1. W3Mo3Al2 [R32]: r²SCAN NN W–Mo separation 2.48 Å, NN Mo–Al separation 2.77 Å
2. SrYAuSi3 [Fmmm]: r²SCAN smallest silicon–silicon separation d_min 2.30 Å, NN Au–Si separation 2.42 Å, NN Y–Si separation 3.12 Å, NN Sr–Au separation 3.24 Å
3. TiTa4W5 [P4/mmm]: r²SCAN NN Ti–W separation 2.77 Å, NN Ta–W separation 2.78 Å
4. Sr3Mn2ZrO9 [P-3m1]: r2SCAN+U NN Mn–O separation 1.87 Å, NN Zr–O separation 2.06 Å, NN Sr–O separation 2.67 Å